Simulation summary

Calculations on an O atom (neighbours Ga at 1.93 Å (which has 5 O), Zn at 1.93 Å (5 O), Zn at 1.96 Å (3 O), In at 2.54 Å (6 O); 2.88 Å from the defect) at interstitial H (charge -1; as H on metal; nearest metals Zn at 1.6 Å, Zn at 1.7 Å, In at 3.2 Å, In at 3.2 Å and Ga at 3.3 Å) in glassy InGaZnO4 with r2SCAN meta-GGA (remark: not checked against measurements; a learned potential made the glass; usually not the lowest form at this charge; without the cell's charged background, about 0.2 eV higher per unit of positive charge; with the core hole its sign may differ) yield an initial-state ΔBE(O 1s) vs. the O mean in the defect-free film of -0.16 eV and an initial-state ΔBE(O 1s) vs. the same atom without the defect of -0.32 eV.